At the DFT-LDA level, tetragonal HZO (P4̄m2, no. 115) shows a computed largest eigenvalue gap in the neighborhood of the Fermi level of 4.183 eV and a computed electronic gap between occupied and empty levels of 4.183 eV.
At the DFT (PBEsol) level, monoclinic Ru₅Rh (100) (C2/m, no. 12) (6.5 Å film) shows an average nearest-neighbor distance of 2.604 Å, a slab thickness d between the centres of the outermost atoms of 4.244 Å and a minimum interatomic distance of 2.599 Å.
According to DFT (PBE), the (100) surface of ZrTa5C6 (C2/m) (9.6 Å film) has a N(E) within ~0.2 eV of EF of 0.333 states/eV per atom.
According to DFT (PBEsol), As_Sn in rhombohedral SnSi₉ (R3m, no. 160) (1 in 4) has a substitution energy E_sub of -0.3 eV.
According to HSE06 hybrid DFT, a nanosheet of rhombohedral InGaS₂ (R3m, no. 160) (1 layer) has a computed minimum direct band gap of 3.078 eV.
At the PET-OMat-S (machine-learned potential) level, the (100) surface of HfO2 (P42/nmc) (8.8 Å film) shows a specific surface energy of 1.5 J m-2.
At the PET-OMAD-S (machine-learned potential) level, tetragonal Cd₅S₃Se₂ (I4̄m2, no. 119) shows a cell volume per atom of 26 A^3/atom.
According to DFT (PBE), tetragonal niobium arsenide (100) (I4₁md, no. 109) (3.5 Å film) has an average nearest-neighbor distance of 2.532 Å, a slab thickness d between the centres of the outermost atoms of 4.993 Å and a minimum interatomic distance of 2.489 Å.
At the DFT (PBEsol) level, monoclinic GeSiO₄ (010) (P2₁/c, no. 14) (6.5 Å film) shows a specific surface energy of 1.2 J m-2.
At the MACE-MPA-0 (machine-learned potential) level, rhombohedral NaLiTa₂O₆ (R3, no. 146) shows an elastic tensor component C44 of 19.72 GPa, a maximum zone-centre phonon frequency ω_max of the modelled cell of 791.8 cm-1, a νH of 0.281, an isotropic aggregate VP of 4.298 km/s, a polycrystalline shear wave velocity of 2.372 km/s and a ΘD (elastic) of 338.9 K.
In experiments on bulk KCl (rock salt, Fm-3m), the band gap is 8.7 eV (mostly low-temperature values). At the PBE0@PBE level, rock-salt potassium chloride (001) (Fm3̄m, no. 225) (9.3 Å film) shows a computed minimum direct band gap of 6.984 eV.
At the DFT (PBE) level, trigonal TiWC (112̄0) (P3m1, no. 156) (6.0 Å film) shows an average nearest-neighbor distance of 2.060 Å, a slab thickness d between the centres of the outermost atoms of 4.598 Å and a minimum interatomic distance of 1.999 Å.
At the DFT (PBEsol) level, N_O (site 3 of 3) in monoclinic silica (C2/c, no. 15) (12.5% N) shows an average distance from the dopant site to its 2 nearest neighbors of 1.681 Å and a volumetric strain based on volume per atom of 3.494 %.
At the DFT (PBEsol) level, Sb_Ti in tetragonal BaSrHfTiO₆ (I4̄, no. 82) (1 in 4) shows an a of 5.711 Å, a lattice parameter c of 8.119 Å, an average distance from the dopant site to its 6 nearest neighbors of 1.984 Å and a volumetric strain based on volume per atom of 1.228 %.
In experiments on AgCl (Fm-3m), the electron affinity is 3 eV. At the HSE06@PBE level, rock-salt silver chloride (001) (8.4 Å film) shows an electron affinity χ of 4.1 eV.
At the DFT (PBEsol) level, monoclinic silver(II,III) oxide (010) (P2₁/c, no. 14) (9.2 Å film) shows a work function φ of 6.1 eV.